[TM] Ca3SnSe4 (Cmmm) (remark: doubtful): electron effective mass = 0.43 m_e
[HLE16] Zr2SnS5Se (P3m1): electron effective mass = 0.82 m_e